Calculated properties

Q: What does a mean-field microkinetic model on optB88-vdW//rev-vdW-DF2 (worse than guessing on published processes) give for Mo(C<sub>6</sub>H<sub>6</sub>)<sub>2</sub> + O<sub>2</sub> + H<sub>2</sub> thermal ALD of Mo on an Mo(111) substrate, reactants dosed in the order listed (doses: 10 Pa for 2 s then 100 Pa for 10 s then 100 Pa for 10 s, with 5 s purges) (remark: this model missed its lab check; the model has no sink for the precursor's carbon, so any that stays limits growth; saturation is unsure, as dense layers rebuild the surface)?
A: The low-temperature edge of the ALD window for temperatures scanned from 50 to 400 °C is 350 °C.

Q: What does PBEsol (partly with r2SCAN force constants) + T-matrix give for a substitutional manganese dopant in C in No. 227 (q = +1, spin state 2S = 2) (remark: not checked against measurements; leaves out scattering by the defect's spin or reorientation; from a small supercell, whose images affect the defect strongly)?
A: The lowest resonance frequency in phonon scattering from the phase shifts, including broad resonances is 6.7 THz.

Task: estimate the LAK on r2SCAN geometries result for an O atom (bonded to 2 Ga and 2 Zn; 3.23 Å from the defect) at interstitial H (charge -1; as H on metal; nearest metals Zn at 1.6 Å, Zn at 2.2 Å, Zn at 2.4 Å, Zn at 2.8 Å and Ga at 2.8 Å) in amorphous oxide of Ga and Zn in the atomic ratio 1:1 (remark: such values missed their lab check; a learned potential made the glass; usually not the lowest form at this charge; includes a lasting rearrangement of the glass).
Answer: ¹⁷O quadrupole coupling constant (C_Q) -1.91 MHz

Q: What does DFT (r2SCAN) give for one additional N atom incorporated in an amorphous Ir<sub>45</sub>Ta<sub>55</sub> matrix (in one cell, at the highest saddle of the easiest endless path, with nearby atoms Ta 1.98, Ir 2.05, Ta 2.12, Ta 2.37 Å away, without zero-point energy) (remark: not checked against measurements; for H in metallic glasses such barriers are mostly above the measured ones; a learned potential made the glass)?
A: The energy barrier to permeation per permeating atom measured from gas-phase N<sub>2</sub> is 0.49 eV and the diffusion activation energy is 3.46 eV.

Q: What does r2SCAN+rVV10//rev-vdW-DF2 give for SiH<sub>2</sub>Cl<sub>2</sub>(ads) → SiHCl<sub>2</sub>(ads) + H(ads) on Si-terminated Mo<sub>3</sub>Si(110), PF<sub>3</sub>-precovered at 3.7 nm⁻² (1.35 nm² cell) (remark: the same calculation in rev-vdW-DF2 missed its lab check on clean surfaces' barriers; the layer rearranges into a higher form than its reference, and a lower one may exist)?
A: The E<sub>a</sub>,rev (from separately adsorbed products) is 0.33 eV, the apparent activation barrier, referenced to the gas-phase reactant is -0.74 eV and the ΔΔE_TS (covered − clean, each vs. gas phase) is 0.74 eV.

Task: estimate the TASK on r2SCAN geometries result for Cl:CdS in the wurtzite (P6₃mc) structure at [Cl] = 5.5×10²⁰ cm⁻³, i.e. 2.78% of the S sites (periodic array of neutral dopants, at the undoped r2SCAN+rVV10 lattice, no spin-orbit coupling) (remark: not checked against measurements).
Answer: Fermi energy measured from the bottom of the conduction band 0.811 eV

Task: estimate the hybrid DFT (HSE06) result for F on O's site next to N on O's site in rutile SnO2 in P42/mnm (charge +1, spin 1/2, about C2v symmetry, nucleus: Sn with 4 O at 2.01 to 2.05 Å, 1 N at 2.09 Å and 1 F at 2.24 Å, 2.09 Å from the atom with the most spin, mean of 2 alike) (remark: the isotropic part lacks core polarization).
Answer: smallest-magnitude principal value of the ¹¹⁹Sn hyperfine tensor 419 MHz, principal ¹¹⁹Sn hyperfine coupling constant of intermediate magnitude 420 MHz and largest-magnitude principal value of the ¹¹⁹Sn hyperfine tensor 450 MHz

Q: What does BEEF-vdW on rev-vdW-DF2 geometries give for an ordered monolayer of the sulfonic acid C8H18O3S (R-SO3H → RSO3* + H*, R = octyl, H* on a surface anion) on clean rutile GeO<sub>2</sub>(110) slab (2.8 molecules per nm², 1 per cell) (remark: this kind of calculation missed its lab check; sensitive to the slab's thickness; such changes were mostly too negative)?
A: The work function shift ΔΦ on coating (vacuum-level step, excluding band bending) is -1.82 eV.

Task: estimate the DFT (r2SCAN) result for an antimony substitutional (SbW) in cubic W in Pm-3n, cubic (the lowest of the inequivalent sites).
Answer: Sb Bader charge -0.58 e, μ(Sb) 0 μB, V<sub>rel</sub> 2.7 Å3 and minimum Sb-W distance 2.87 Å

Task: estimate the HSE06 on r2SCAN geometries result for the recoil ejection of SiF from the surface of β-Si3N4(0001) with 6.0 F and 6.0 NH per nm² (kick 50° from the outward normal at a random open azimuth to the group SiF as a whole, which has 3 Si-N bonds to the surface and whose Si lies 1.28 Å below the highest atom, 1.50 nm² cell at 0 K) (remark: not checked against measurements).
Answer: neutral SiF removal energy at frozen geometry 13.37 eV

Q: What does hybrid DFT (HSE06) give for a Si vacancy with added 3 H near the interface of pseudomorphic Si0.5Ge0.5 on Si(001) (3.4 Å into the Si from interface 1) (remark: one site in one model; not checked against measurements)?
A: The E<sub>B</sub> (positive = exothermic binding) from 3 atomic H, same charge +1 on both sides of the reaction is 9.04 eV, the E<sub>B</sub> (positive = exothermic binding) from 3 atomic H, same charge 0 on both sides of the reaction is 9.01 eV, the binding energy relative to 3 atomic H (positive if bound), E<sub>F</sub> = 0 at the Si<sub>0.5</sub>Ge<sub>0.5</sub> VBM is 9.01 eV, the binding energy relative to 3 free H atoms (positive if bound), Fermi level at mid-gap of Si<sub>0.5</sub>Ge<sub>0.5</sub> is 8.85 eV and the binding energy relative to 3 free H atoms (positive if bound), Fermi level at the CBM of Si<sub>0.5</sub>Ge<sub>0.5</sub> is 8.43 eV.

Q: What does DFT (r2SCAN) give for a Zn atom (with a share of the trapped electrons; neighbours O at 1.93, 2.04 and 2.06 Å; nearest metal Ga at 2.53 Å; 1.64 Å from the defect) at an O vacancy (charge 0; the missing O was bonded to 1 Ga and 3 Zn; nearest metals Ga at 1.6 Å, Zn at 1.6 Å, Zn at 2.1 Å, Zn at 2.4 Å and Ga at 3.4 Å) in amorphous In-Ga-Zn oxide (In:Ga:Zn = 1:3:6) (remark: not checked against measurements; a learned potential made the glass; with the core hole its sign may differ)?
A: The Zn 1s binding energy shift in the initial-state approximation, relative to the Zn mean in the pristine film is 0.71 eV and the change in the atom's initial-state Zn 1s binding energy on introducing the defect is 0.68 eV.

Q: What does r2SCAN-D4/SMD//B3LYP-D4 with no outer waters give for the aqueous equilibrium [CeF3(H2O)4] + F⁻ ⇌ [CeF4(H2O)3]⁻ + H2O (remark: the same calculation in ωB97M-V/SMD missed its lab check; the method's mean absolute error on like measurements is 10.1 log units; Ce's f orbital was held fixed, which can move it by several kJ/mol)?
A: The log stability constant (log₁₀ K) at 25 °C is 11.4.

Q: What does r2SCAN+rVV10 give for a slab of Pca2_1 Hf<sub>0.5</sub>Zr<sub>0.5</sub>O<sub>2</sub>(111) in contact on both sides with the (111) surface of short-circuited platinum electrodes (6 cation planes thick, ordered alloy, fcc Pt strained to fit the film, abrupt single-domain model, polarization counted from cubic fluorite, with Ta in place of all the outermost cations and 1/2 O added for each outermost cation at its top interface, polarized toward the top interface) (remark: not checked against measurements; an electrode reconstructed)?
A: The out-of-plane electric field E<sub>z</sub> inside the film (negative if antiparallel to P) is -1.8 MV/cm.

Q: What does r2SCAN+rVV10 give for the etch step (*Ge)2(*GeH)Ge(OH) + H2O(g) + H2O(g) → (*Ge)(*GeH)Ge(OH)2 + *GeH + H2O(g) (H2O breaking the Ge-Ge back bond, with a second H2O as the proton's relay) on Ge(100)-(2×1), with one OH and one H on each dimer, and every OH on the same side of the row (at the Ge that starts bonded to O at 1.80, Ge at 2.44, Ge at 2.45 and Ge at 2.52 Å, whose 2.45 Å bond breaks, 1.28 nm² cell)?
A: The zero-point energy correction to the barrier relative to the adsorbed reactant is -0.13 eV, the ZPE correction to the transition-state energy relative to the separated reactants is 0.06 eV, the E<sub>coads</sub>(with ZPE) − E<sub>coads</sub>(without ZPE) for both molecules before reaction is 0.19 eV and the zero-point vibrational energy (ZPVE) correction to the reaction energy, with reactants and products at infinite separation is 0.00 eV.

Task: estimate the r2SCAN on HSE06 geometries result for the complex formed by a lanthanum atom occupying a zirconium lattice site and a tantalum atom occupying a hafnium lattice site (LaZr–TaHf) in ordered Hf<sub>0.5</sub>Zr<sub>0.5</sub>O<sub>2</sub> in Pc, monoclinic (polar orthorhombic phase, Hf and Zr in alternate (001) planes, charge -1, spin 1/2, about C1 symmetry, nucleus: O with 1 Ta at 2.07 Å, 2 Zr at 2.13 to 2.25 Å and 1 Hf at 2.29 Å, 2.07 Å from the atom with the most spin) (remark: in a test radical the isotropic part was over 25% off the all-electron value).
Answer: Fermi contact hyperfine coupling a<sub>iso</sub> of ¹⁷O -0.78 MHz and ¹⁷O anisotropic HFCC A<sub>aniso</sub> (A∥ = A<sub>iso</sub> + 2A_aniso) -2.85 MHz